Computed values

At the GGA-PBEsol level, CaSiSeO6 (#149) shows a V/N of 11.1 A^3/atom.